NH4V(NH3)O(PO4) [P21]
functional: r2SCAN+U+rVV10
electron m* (∥ b): 20 m_0
me* (4° from [100]): 39 m_0

Ba3AgSi2O8 [C2/m, monoclinic]
functional: r2SCAN shifted to the HSE06 gap
static refractive index n(0): 2.10
high-frequency dielectric constant: 4.43
real refractive index (589 nm): 2.28
static electronic birefringence: 0.439
birefringence (λ = 589 nm): 0.984
photon energy at which the direct absorption coefficient reaches 1 μm⁻¹: 1.65 eV

AgCu2Cl6 [P-1]
functional: r2SCAN+rVV10
dE_g/dP: 35.7 meV/GPa
theoretical band gap volume deformation potential: -0.82 eV
theoretical V(∂Eg^dir/∂V): 1.01 eV
logarithmic derivative of the magnetic moment with respect to volume: 0.06
K: 23.0 GPa

PrGdZn2As2O2 [P4mm, tetragonal]
functional: r2SCAN shifted to the HSE06 gap
remark: 4f levels left out
theoretical excess of the optical onset over the energy gap: 0.96 eV
photon energy at which the direct absorption coefficient reaches 10 μm⁻¹: 3.04 eV
optical absorption coefficient for vertical transitions at a wavelength of 589 nm: 0.27 per μm
photovoltaic efficiency limit of a 0.5 μm film from direct optical transitions: 10.3 %